IrSi (Pnma), dissolved Nb, rich limits set by the pure elements or spontaneous vacancies, ignoring other compounds | RPBE on r2SCAN geometries (remark: the same calculation in r2SCAN missed its lab check; this route is in doubt) | Q (V_Ir mechanism, equilibrium, Ir-rich, from the most stable site): 5.04 eV | activation energy for Ir-vacancy-mediated diffusion at equilibrium under Si-rich conditions, referenced to the most stable site: 2.97 eV